dilead molybdate in C2/m was studied in r²SCAN+rVV10, where its electron polaron level depth (E_CBM − ε_pol) equals 1.42 eV, its electron self-trapping energy equals 0.48 eV and its energy gain from electron self-localization on a metal or metalloid atom equals 0.48 eV.

Within DFT (r2SCAN), LiGeTaO5 in C2/c is found to have an electron polaron level depth (E_CBM − ε_pol) of 1.66 eV and an electron self-trapping energy of 0.70 eV.